First-principles data

formula; space group; case; method; remark; result
Y₃GeTe₂; Immm; (100) slab, t_film = 6.3 Å; SOGGA; doubtful: it includes the strain energy of another functional's geometry; γ_surf 1.21 J m⁻²
Bi₂NiZr₄; I4/mcm; (101) slab, t_film = 6.9 Å; r²SCAN; -; "average nearest-neighbour interatomic distance 2.701 angstrom; vertical distance between the film's topmost and bottommost nuclei 5.997 angstrom; shortest interatomic contact 2.462 angstrom"
GaPtCoTi; -; slab cut parallel to the (100) plane, ≈10 Å thick, Ga → Al substitution at the outermost Ga sites; PBEsol; -; DOS within ~0.2 eV of E_F 0.727 states/eV per atom
SiGe2N4; P21/m; (010) surface, 4.5 Å film; HSE06@PBE; -; calculated band-gap energy 1.73 eV
ZrMg₂O₄; C2/m; neutral vacant magnesium site (VMg), 42 atoms per supercell; r²SCAN; -; "calculated maximum bandgap in the neighbourhood of the Fermi energy 3.641 eV; calculated HOMO-LUMO energy gap ΔE_HL 0.588 eV"
Ag₄SrGe₂; Cmmm; -; PET-OMat-S (machine-learned potential); -; frequency of the lowest Γ-point optical mode (negative values denote imaginary frequencies) 54.51 cm^-1
Hg₃S₂Se; Cm; neutral vacant mercury site (VHg) (next to 2 S and 2 Se), supercell size: 36 atoms, reference: pure elements; MACE-MPA-0+D3(BJ) (machine-learned potential); -; defect formation enthalpy ΔH_f 1.26 eV
NbZrB₂; Amm2; neutral vacant zirconium site (VZr), 28 atoms per supercell; r²SCAN; -; DOS within ~0.4 eV of E_F 0.420 states/eV per atom
Ti6RuFe; I4/mmm; -; HSE06; doubtful: it includes the strain energy of another functional's geometry; ΔH_f -0.17 eV/atom
ordered AgInS₁.₅Te₀.₅; C2; arsenic-on-sulfur substitution (AsS) (site 2 of 2), on 1 of 12 sublattice sites; LDA; -; calculated HOMO-LUMO energy gap ΔE_HL 0.000 eV
Li6SnSi2F18; P3; -; SevenNet-l3i5+D3(BJ) (machine-learned potential); -; mixing energy relative to Li₂SnF₆ and Li₂SiF₆ in the P321 structure 4.271 meV/atom
CuKH₂; C2/m; -; HISS; -; calculated band-gap energy 2.64 eV